Within DFT-r2SCAN, La2CoSi (lanthanum cobalt silicide) in P21/m, No. 11 is found to have an E_form of -0.40 eV atom⁻¹. the Ba-Ca-Mg-Ga compound BaCaMgGa in F-43m, No. 216 was studied in DFT-r2SCAN, where its E_form equals -0.20 eV atom⁻¹. Within DFT-r2SCAN, Ti6ZnSe2 (titanium zinc selenide) in P-62m, No. 189 is found to have an E_form of -0.64 eV atom⁻¹. Within DFT-r2SCAN, the Mg-Rh compound MgRh5 in Cm, No. 8 is found to have an E_form of -0.12 eV atom⁻¹.